Calculated properties

formula, system, method, remark, segregation energy ΔE_seg from a bulk Mo substitutional site (negative if bound) [eV]
Ta at the Σ19 (116)[1-10] symmetric tilt grain boundary in bcc Mo, "substituting on the most open Mo site, one solute atom per 0.61 nm²", DFT-r2SCAN, this method missed its lab check, -0.21